trigonal NiAuSb2 (No. 164) by vdW-DF3-opt2 => density of states N(E) averaged over approximately E_F ± 0.2 eV 0.428 states/eV per atom, avg. Fermi velocity v_F 6.924 10⁵ m/s
rhombohedral InAuPtBa (No. 160) by r²SCAN => density of states N(E) averaged over approximately E_F ± 0.2 eV 0.464 states/eV per atom, avg. Fermi velocity v_F 6.631 10⁵ m/s, intraband plasma frequency ω_p (isotropic average) 5.036 eV, in-plane Drude plasma frequency 5.887 eV, unscreened plasma frequency along c 2.600 eV, (ρλ)_avg over directions 16.18 10⁻¹⁶ Ω m²
cubic VSi (No. 198) by TPSS => density of states N(E) averaged over approximately E_F ± 0.2 eV 0.487 states/eV per atom
cubic GaNiP (No. 216), in the unit cell of NiAlP by r²SCAN => density of states N(E) averaged over approximately E_F ± 0.2 eV 0.260 states/eV per atom, avg. Fermi velocity v_F 6.240 10⁵ m/s, largest atomic spin magnetic moment 0.000 μB
monoclinic Pd3Hg2 (No. 12) by GGA-PBEsol => density of states N(E) averaged over approximately E_F ± 0.2 eV 0.412 states/eV per atom, shear modulus (VRH average) 37.10 GPa, VRH Young's modulus 103.0 GPa, Poisson's ratio (Voigt–Reuss–Hill average) 0.389, v_L (polycrystal) 3.746 km s⁻¹, polycrystalline shear wave velocity 1.597 km s⁻¹
orthorhombic ZnSc2Sb (No. 38), in the unit cell of Y2ZnSb by HISS+SOC => density of states N(E) averaged over approximately E_F ± 0.2 eV 0.551 states/eV per atom, avg. Fermi velocity v_F 4.102 10⁵ m/s
hexagonal GaZn2Rh (No. 194) by r2SCAN+SOC => density of states N(E) averaged over approximately E_F ± 0.2 eV 0.436 states/eV per atom
orthorhombic Pb2GeSn (No. 25) by HISS => density of states N(E) averaged over approximately E_F ± 0.2 eV 0.154 states/eV per atom
ZrIn2Al (I-4m2) by LAK => density of states N(E) averaged over approximately E_F ± 0.2 eV 0.345 states/eV per atom, avg. Fermi velocity v_F 6.522 10⁵ m/s
orthorhombic Au3Ta (No. 59) by DFT-LDA => density of states N(E) averaged over approximately E_F ± 0.2 eV 0.342 states/eV per atom
hexagonal hafnium ditelluride (No. 186) by rev-vdW-DF2 => density of states N(E) averaged over approximately E_F ± 0.2 eV 0.305 states/eV per atom
rhombohedral GeSi3 (No. 148), +0.5% (0001) biaxial strain by MS-B86bl => density of states N(E) averaged over approximately E_F ± 0.2 eV 0.074 states/eV per atom, elastic strain energy 0.531 meV per atom, mean biaxial stress (tension positive) 0.956 GPa
tetragonal CuAgPS4 (No. 82), -4.5% (001) biaxial strain by r²SCAN => density of states N(E) averaged over approximately E_F ± 0.2 eV 0.915 states/eV per atom, elastic strain energy 9.102 meV per atom, mean biaxial stress (tension positive) -0.994 GPa
tetragonal CuRhHf4 (No. 123) by HSE => density of states N(E) averaged over approximately E_F ± 0.2 eV 0.452 states/eV per atom
CuAl2-type iron digermanide, +1.6% (110) biaxial strain by LAK => density of states N(E) averaged over approximately E_F ± 0.2 eV 0.322 states/eV per atom, spin polarization around the Fermi energy 18.39 %, largest atomic spin magnetic moment 2.365 μB; vs observed: unstrained FeGe2 (I4/mcm): ordered moment = 1 μB (for Fe, 4.2 K, approximate)
tetragonal Pd2NbZr3 (No. 123) by HSE => density of states N(E) averaged over approximately E_F ± 0.2 eV 0.782 states/eV per atom, C11 126.8 GPa, C12 146.4 GPa, C13 127.0 GPa, C33 132.1 GPa, C44 42.20 GPa
cubic Zn2AuHf (No. 216) by GGA-PBEsol => density of states N(E) averaged over approximately E_F ± 0.2 eV 0.332 states/eV per atom, avg. Fermi velocity v_F 7.023 10⁵ m/s, intraband plasma frequency ω_p (isotropic average) 5.447 eV, (ρλ)_avg over directions 12.90 10⁻¹⁶ Ω m²
rhombohedral GaSc2P (No. 166) by HSE => density of states N(E) averaged over approximately E_F ± 0.2 eV 0.326 states/eV per atom, avg. Fermi velocity v_F 6.748 10⁵ m/s
tetragonal Cu4Mo (No. 87) by r²SCAN => density of states N(E) averaged over approximately E_F ± 0.2 eV 0.786 states/eV per atom, intraband plasma frequency ω_p (isotropic average) 3.058 eV, in-plane Drude plasma frequency 2.863 eV, unscreened plasma frequency along c 3.413 eV, (ρλ)_avg over directions 13.57 10⁻¹⁶ Ω m², basal-plane resistivity scaling figure of merit (ρ_0λ) 15.00 10⁻¹⁶ Ω m²
TiTaWCu (F-43m) by HSE => density of states N(E) averaged over approximately E_F ± 0.2 eV 0.736 states/eV per atom, avg. Fermi velocity v_F 4.255 10⁵ m/s, shear modulus (VRH average) 62.08 GPa, VRH Young's modulus 168.5 GPa, C11 260.1 GPa, C12 164.1 GPa
cubic WBaF6 (No. 225), +2% strain along [001], no Poisson relaxation by r2SCAN+rVV10 (remark: doubtful: the average over energy may be far from the value at the Fermi level itself, and can even change the other way) => density of states N(E) averaged over approximately E_F ± 0.2 eV 1.968 states/eV per atom
Ag2CuAl4 (P4/mmm) by PBEsol+SOC => density of states N(E) averaged over approximately E_F ± 0.2 eV 0.289 states/eV per atom
tetragonal RhReZr2 (No. 123), in the unit cell of Zr2FeRh by LAK => density of states N(E) averaged over approximately E_F ± 0.2 eV 0.265 states/eV per atom
L21 GaCo2Ta, -3.6% (001) biaxial strain by v2-sregTM => density of states N(E) averaged over approximately E_F ± 0.2 eV 0.217 states/eV per atom, avg. Fermi velocity v_F 4.169 10⁵ m/s, spin polarization around the Fermi energy 96.31 %, largest atomic spin magnetic moment 1.047 μB